First-principles data

Within r2SCAN meta-GGA, zinc tin nitride (Pmc2_1, orthorhombic) is found to have a calculated density of 6.55 g/cm3, a decomposition energy (negative if stable) of -70 meV/atom and a crystal binding energy relative to isolated atoms of 3.67 eV/atom.

In experiments on Bi4Te3 (R-3m), the density is 8.45 g/cm³ (pilsenite). Within vdW-DF-cx, pilsenite (Bi4Te3) is found to have a calculated density of 8.55 g/cm3, a decomposition energy (negative if stable) of -11 meV/atom and a Fermi-level density of states of 0.02 per eV per atom.

Within r2SCAN+rVV10, Bi3S6Si (P-1, triclinic) is found to have a calculated density of 5.60 g/cm3, a decomposition energy (negative if stable) of 65 meV/atom and a crystal binding energy relative to isolated atoms of 3.55 eV/atom.

Bi2OSe2 (C2/m, monoclinic) was studied in r2SCAN+D4, where its calculated density equals 7.69 g/cm3 and its decomposition energy (negative if stable) equals 50 meV/atom.

Measurements on ZnTe (F-43m) find a density of 5.641 g/cm³ (sphalerite type, 298 K, X-ray diffraction) and a cohesive energy of 109 kcal/mol (ZnS type, atomization enthalpy at 298 K, thermochemical cycle). Within r2SCAN meta-GGA, zinc telluride (F-43m, cubic) is found to have a calculated density of 5.61 g/cm3, a decomposition energy (negative if stable) of -402 meV/atom and a crystal binding energy relative to isolated atoms of 2.44 eV/atom.

AuIn2Na (Cmcm, orthorhombic) was studied in r2SCAN meta-GGA, where its calculated density equals 8.07 g/cm3, its decomposition energy (negative if stable) equals -45 meV/atom, its crystal binding energy relative to isolated atoms equals 2.71 eV/atom and its Fermi-level density of states equals 0.31 per eV per atom.

CPdZr3 (Cmcm, orthorhombic) was studied in r2SCAN meta-GGA, where its calculated density equals 7.35 g/cm3, its decomposition energy (negative if stable) equals -5 meV/atom, its crystal binding energy relative to isolated atoms equals 6.49 eV/atom and its Fermi-level density of states equals 0.54 per eV per atom.

Within r2SCAN+U, MoO6Sc3 (R-3, rhombohedral) is found to have a calculated density of 4.50 g/cm3 and a decomposition energy (negative if stable) of 18 meV/atom.

Within r2SCAN meta-GGA, Ta2ZnGa5 (P-4m2) is found to have a calculated density of 10.41 g/cm3, a decomposition energy (negative if stable) of -5 meV/atom, a crystal binding energy relative to isolated atoms of 4.17 eV/atom and a Fermi-level density of states of 0.20 per eV per atom.

Ba3Au3Zn (Imm2) was studied in r2SCAN meta-GGA, where its calculated density equals 7.99 g/cm3, its decomposition energy (negative if stable) equals 16 meV/atom, its crystal binding energy relative to isolated atoms equals 3.24 eV/atom and its Fermi-level density of states equals 0.55 per eV per atom.

Pr3UN4 (P2/c) was studied in r2SCAN+rVV10, where its calculated density equals 9.01 g/cm3, its decomposition energy (negative if stable) equals 6 meV/atom and its Fermi-level density of states equals 0.32 per eV per atom.

Measurements on S3SnZr (Pnma) find a density of 4.302 g/cm³ (orthorhombic, calculated from X-ray cell). Within r2SCAN+rVV10, S3SnZr (Pnma, orthorhombic) is found to have a calculated density of 4.24 g/cm3, a decomposition energy (negative if stable) of -15 meV/atom and a crystal binding energy relative to isolated atoms of 5.04 eV/atom.

When BaPt5 (P6/mmm) is measured, the density is 16.21 g/cm³ (CaCu5 type, X-ray density, X-ray powder diffraction). Within r2SCAN meta-GGA, BaPt5 (P6/mmm, hexagonal) is found to have a calculated density of 15.91 g/cm3, a decomposition energy (negative if stable) of -90 meV/atom, a crystal binding energy relative to isolated atoms of 5.62 eV/atom and a Fermi-level density of states of 0.50 per eV per atom.

K2O8Se2Sn (R-3m, rhombohedral) was studied in r2SCAN meta-GGA, where its calculated density equals 4.10 g/cm3, its decomposition energy (negative if stable) equals 175 meV/atom and its crystal binding energy relative to isolated atoms equals 3.79 eV/atom.

Cu4Ni3Zn (P4/mmm, tetragonal) was studied in r2SCAN meta-GGA, where its calculated density equals 9.20 g/cm3, its decomposition energy (negative if stable) equals 48 meV/atom, its crystal binding energy relative to isolated atoms equals 3.89 eV/atom and its Fermi-level density of states equals 0.62 per eV per atom.

LiCd2GaS4 (Pmn21) was studied in r2SCAN meta-GGA, where its calculated density equals 3.94 g/cm3, its decomposition energy (negative if stable) equals 0 meV/atom and its crystal binding energy relative to isolated atoms equals 3.29 eV/atom.

CuCrO2 (R-3m) was studied in r2SCAN+U+rVV10, where its calculated density equals 5.66 g/cm3 and its decomposition energy (negative if stable) equals -59 meV/atom.

Zr3Cu4Ge2 (P-62m) was studied in r2SCAN meta-GGA, where its calculated density equals 7.86 g/cm3, its decomposition energy (negative if stable) equals -18 meV/atom, its crystal binding energy relative to isolated atoms equals 5.01 eV/atom and its Fermi-level density of states equals 0.36 per eV per atom.

Fe12As5 (R32) was studied in r2SCAN meta-GGA, where its calculated density equals 7.84 g/cm3, its decomposition energy (negative if stable) equals 72 meV/atom, its crystal binding energy relative to isolated atoms equals 4.13 eV/atom and its Fermi-level density of states equals 0.45 per eV per atom.

Co4FeSi3Th (P4/mmm, tetragonal) was studied in r2SCAN meta-GGA, where its calculated density equals 8.32 g/cm3, its decomposition energy (negative if stable) equals 1 meV/atom, its crystal binding energy relative to isolated atoms equals 5.43 eV/atom and its Fermi-level density of states equals 0.36 per eV per atom.

BiCl4Rb (P2/c, monoclinic) was studied in r2SCAN+rVV10, where its calculated density equals 3.76 g/cm3, its decomposition energy (negative if stable) equals 29 meV/atom and its crystal binding energy relative to isolated atoms equals 3.05 eV/atom.

Within r2SCANh, Ag16Al8BiGa7S32 (I-4, tetragonal) is found to have a calculated density of 4.38 g/cm3 and a decomposition energy (negative if stable) of 17 meV/atom.

When CuAlO2 (rhombohedral, R-3m) is measured, the density is 5.104 g/cm³ (X-ray). 2H-copper aluminum dioxide was studied in r2SCAN meta-GGA, where its calculated density equals 5.14 g/cm3, its decomposition energy (negative if stable) equals -27 meV/atom and its crystal binding energy relative to isolated atoms equals 5.58 eV/atom.

Within r2SCAN meta-GGA, lanthanum aluminum germanide (I4_1md, tetragonal) is found to have a calculated density of 5.60 g/cm3, a decomposition energy (negative if stable) of -65 meV/atom, a crystal binding energy relative to isolated atoms of 4.60 eV/atom and a Fermi-level density of states of 0.12 per eV per atom.